DFT results

When a germanium vacancy close to the interface between SiO2 and Si0.75Ge0.25(110) strained to the Si lattice constant (4.8 Å into Si0.75Ge0.25 from interface 1, local environment 1 Ge + 3 Si) is calculated with DFT (r2SCAN) (remark: one site in one model; one charge is only metastable; a nearby site is lower; a lower state of another sort isn't counted; the same calculation in HSE06 missed its lab check), the transition level above valence band of Si0.75Ge0.25 (+1/0) is -0.38 eV.